When aluminum (110) (Fm-3m) on Sr3Sn2O7 (100) (Cmcm), fit 2 is calculated with r2SCAN+rVV10 (remark: this method failed a lab check: work of separation), the separation work is 1.06 J m-2.